Cd3SnTe4 (Pm-3m) / LAK / density of states N(E) averaged over approximately E_F ± 0.4 eV 0.180 states/eV per atom / energy of mixing ΔE_mix (reference states: SnTe and CdTe, both in space group Fm-3m) -8.407 meV per atom
InGaPAs (Pmm2), (010) surface, 14.2 Å film / HSE06 / electron affinity (EA) 4.1 eV
TaIr(001) surface (Pmma, orthorhombic), thickness t = 9.6 Å / r2SCAN / work function φ 4.2 eV
EuHgGeSe4 (Ama2), Ga substituting for Ge, 1 in 4 / r2SCAN / ΔE_sub -1.1 eV